Simulation summary

## Mg3CdZn2Se6 [Cm], neutral F interstitial, 36-atom cell, from the pure elements
SevenNet-l3i5 (machine-learned potential) results
energy of formation: -3.17 eV

## cubic Ti2RuRh [#225], neutral vacant Ti site, relative to the pure elements, supercell of 32 atoms
MACE-MPA-0 (machine-learned potential) results
energy of formation: 2.25 eV

## monoclinic TaNb5As2P4 [#8], neutral Ta-on-Nb antisite (site 4 of 5), relative to the pure elements, supercell of 36 atoms
PET-MAD-S 1.6 (machine-learned potential) results
energy of formation: 0.23 eV

## shandite Co3Sn2S2, neutral vacant Sn site (6-fold site), relative to the pure elements, supercell of 28 atoms
r2SCAN results
energy of formation: 2.07 eV

## tetragonal ZrNbSb [#139], neutral Zr-on-Nb antisite, relative to the pure elements, supercell of 30 atoms
PBEsol results
energy of formation: -0.43 eV

## Sc2Br2Cl [C2/m], neutral Sc interstitial, 30-atom cell, from the pure elements
rVV10 results
remark: doubtful
energy of formation: 0.92 eV

## orthorhombic RuIr3O8 [#71], neutral O self-interstitial, relative to the pure elements, supercell of 24 atoms
r2SCAN results
energy of formation: 3.66 eV

## Ba2Au3InGa4 [P-4m2], neutral Au vacancy (5-fold site), 30-atom cell, from the pure elements
rev-vdW-DF2 results
remark: doubtful: it includes the strain energy of another functional's geometry
energy of formation: 1.75 eV

## rhombohedral Ti2GaC [#166], neutral vacant Ga site, relative to the pure elements, supercell of 64 atoms
r2SCAN results
energy of formation: 2.16 eV

## InGa3P3Sb [Pm], neutral Ga-on-In antisite, 32-atom cell, from the pure elements
SevenNet-0 (machine-learned potential) results
energy of formation: -0.50 eV

## rhombohedral Ti4Pt3 [#148], neutral H interstitial, supercell of 28 atoms, under titanium-rich conditions
HSE06 results
remark: doubtful: it includes the strain energy of another functional's geometry
energy of formation: 0.34 eV

## Sc3HfCo4 [Pmmm], neutral Sc vacancy (8-fold site), 32-atom cell, from the pure elements
WC results
remark: doubtful: it includes the strain energy of another functional's geometry
energy of formation: 4.06 eV

## V3MnGa2C2 [P3m1], neutral C vacancy (next to 6 V), 32-atom cell, from the pure elements
PBEsol results
energy of formation: 2.78 eV

## trigonal Ti2TaRu6Al3 [#164], neutral vacant Al site (site 2 of 2), relative to the pure elements, supercell of 36 atoms
r2SCAN+SOC results
energy of formation: 5.23 eV

## CrMnCoSi [F-43m], neutral Cr-on-Co antisite, 32-atom cell, from the pure elements
SevenNet-l3i5 (machine-learned potential) results
energy of formation: 0.46 eV

## orthorhombic Co7Ni5 [#25], neutral vacant Co site (site 2 of 5), supercell of 36 atoms, under cobalt-rich conditions
MACE-MPA-0 (machine-learned potential) results
energy of formation: 1.75 eV